[r²SCAN+rVV10] isolated (0001)-oriented La2O3 film with 4 cation layers, taken from the hexagonal P-3m1 structure, indices based on a 3.9 × 3.9 × 6.1 Å unit cell, 2×2 supercell, coverage of 1 H2O per 53 Å² on each side (remark: not checked against measurements; it may have no barrier to the lower form; only metastable): avg. bond length of surface O (CN = 3) = 2.32 Å, Bader partial charge averaged over surface oxygen atoms bridging 3 cations = -1.35 e, avg. bond length of surface O (CN = 4) = 2.38 Å, Bader partial charge averaged over surface oxygen atoms bridging 4 cations = -1.35 e, mean metal–ligand bond length of surface OH species attached to 2 metal centres = 2.46 Å, average Bader charge of surface OH bonded to 2 cations = -0.75 e
[r²SCAN+rVV10] vacuum-separated Hf0.5Zr0.5O2 (101) slab containing 8 cation layers and constructed from the monoclinic structure (space group P21/c), interleaved Hf and Zr planes, top and bottom surfaces each with 2 H2O adsorbed per 41 Å² cell (remark: not checked against measurements): avg. bond length of surface O (CN = 3) = 2.10 Å, Bader partial charge averaged over surface oxygen atoms bridging 3 cations = -1.31 e, average M–OH bond length for surface OH coordinated to 1 cation = 2.01 Å, average Bader charge per surface OH with 1 cation neighbor = -0.66 e, mean metal–ligand bond length of surface OH species attached to 2 metal centres = 2.15 Å, average Bader charge of surface OH bonded to 2 cations = -0.69 e